[LDA] FeCoPt2B4 (space group Pm), biaxially strained by +0.8% in the (100) plane (remark: doubtful: the average over energy may be far from the value at the Fermi level itself, and can even change the other way): density of states within about 0.2 eV of the Fermi level = 0.243 states/eV per atom
[GGA-PBEsol] MgCuGe2O6 (space group R3), pressure: 6 GPa: net magnetic moment = 0.10 μB per atom
[GGA-PBEsol] HfV4C3 (space group P63/mmc), ε = +2% along [0001], all other strain components zero: density of states within about 0.4 eV of the Fermi level = 0.698 states/eV per atom, energy relative to the unstrained cell = 4.917 meV/atom, uniaxial stress, positive in tension = 7.052 GPa
[GGA-PBE] RuCoSn2 (space group P21), +1% biaxial strain in the (010) plane (remark: doubtful): density of states within about 0.2 eV of the Fermi level = 0.512 states/eV per atom, spin polarisation near the Fermi level = -47.25 %